Cd3 Mg2 S1 Se4 (space group R3m, No. 160); PBEsol; bulk elastic modulus: 51 GPa